Calculated properties

At the r2SCAN level, migration of the Y<sub>B</sub>–V<sub>B</sub> pair in zinc-blende BAs (q=-3) (remark: In r2SCAN the search met a form with two or more host atoms on other elements' sites, 1.8 eV under the path's top) shows a migration barrier (in all three dimensions) of 3.35 eV. At the r²SCAN on a learned potential's paths level, interstitial copper (Cu<sub>i</sub>) diffusion in tetragonal Cu<sub>4</sub>CdZnSn<sub>2</sub>S<sub>8</sub> (No. 111) (ion charge: 1, path: the easiest) shows a migration barrier of 0.16 eV. According to r2SCAN, migration of the As<sub>Si</sub>–V<sub>Si</sub> pair in 4H-SiC (q=-2, unpaired electrons: 1) has a migration barrier (within the (0 0 1) plane) of 2.93 eV, a top of the highest hop in which the guest moves of 2.38 eV and a upper bound on the migration barrier (in all three dimensions) of 3.75 eV. According to r2SCAN, interstitial gold (Au<sub>i</sub>) diffusion in GaP (q=+1) has a migration barrier (in all three dimensions) of 0.51 eV.